Computed values

DFT (r2SCAN) run on MgO2Zn (Pmc2_1, No. 26) finished: electronic permittivity = 3.39, lowest optical vibration at Γ = 99 cm⁻¹, highest vibration at Γ, with the longitudinal shift = 671 cm⁻¹, mean frequency of the polar vibrations = 421 cm⁻¹
PBE0 run on Mg2Ti3O8 (P-1) finished: electronic permittivity = 4.28, lowest optical vibration at Γ = 126 cm⁻¹, highest vibration at Γ, with the longitudinal shift = 835 cm⁻¹